barium zirconium oxide Ba₄Zr₃O₁₀ (space group I4/mmm, tetragonal), absolute temperature 300 K / r²SCAN / lattice thermal conductivity (a): 3.5 W/(m K) / lattice thermal conductivity (b): 3.5 W/(m K) / lattice thermal conductivity (c): 2.0 W/(m K)
ZrAuIn intermetallic (space group F-43m, cubic), absolute temperature 300 K / r²SCAN / lattice thermal conductivity: 13 W/(m K) / isotopically pure lattice thermal conductivity: 13 W/(m K) / lattice thermal conductivity in 100 nm grains: 6.6 W/(m K) / lattice thermal diffusivity: 7.2 mm²/s / isochoric heat capacity: 1.77 MJ/(m³ K) / heat capacity weighted anharmonic linewidth percent of frequency: 0.53
indium gallium chromium sulfide InGa₂CrS₆ (space group C2/c, monoclinic), absolute temperature 300 K / r²SCAN / lattice thermal conductivity: 2.2 W/(m K) / isotopically pure lattice thermal conductivity: 2.2 W/(m K) / lattice thermal conductivity in 100 nm grains: 1.2 W/(m K) / lattice thermal diffusivity: 1.2 mm²/s / isochoric heat capacity: 1.82 MJ/(m³ K) / heat capacity weighted anharmonic linewidth percent of frequency: 4.0
calcite-type ferric borate, absolute temperature 300 K / r²SCAN+U / lattice thermal conductivity (a): 18 W/(m K) / lattice thermal conductivity (b): 18 W/(m K) / lattice thermal conductivity (c): 16 W/(m K)
potassium cuprate(III) (space group Cmcm, orthorhombic), absolute temperature 300 K / r²SCAN / lattice thermal conductivity (a): 2.0 W/(m K) / lattice thermal conductivity (b): 3.1 W/(m K) / lattice thermal conductivity (c): 14 W/(m K)
ZnGaPS (space group R3m, rhombohedral), absolute temperature 600 K / r²SCAN / lattice thermal conductivity (a): 13 W/(m K) / lattice thermal conductivity (b): 13 W/(m K) / lattice thermal conductivity (c): 14 W/(m K)
SrHfO3 (space group R-3), at 300 K / r²SCAN / lattice thermal conductivity (a): 8.7 W/(m K) / lattice thermal conductivity (b): 8.7 W/(m K) / lattice thermal conductivity (c): 5.7 W/(m K); vs experimental value: SrHfO3 (orthorhombic perovskite, Pnma): thermal conductivity 4.54 W/(m K) (ceramic, 298 K, 91% dense, laser flash); SrHfO3 (perovskite): thermal conductivity 5.2 W/(m K) (polycrystal, 298 K, corrected to 100% theoretical density)
sodium neodymium selenide NaNdSe₂ (space group R-3m, rhombohedral), absolute temperature 300 K / r²SCAN+rVV10 / lattice thermal conductivity (a): 4.5 W/(m K) / lattice thermal conductivity (b): 4.5 W/(m K) / lattice thermal conductivity (c): 1.5 W/(m K)